At the r²SCAN level, the point defect P_i in orthorhombic TiSi2 (titanium disilicide) (Cmcm) (another low-energy site, P kicks out an Si and takes its site, P next to 3 Si and 4 Ti, host Si displaced off lattice sites, 0.35 Å from the nearest ideal Si site) shows a nearest P–Si separation of 2.23 Å and a nearest P–Ti separation of 2.44 Å.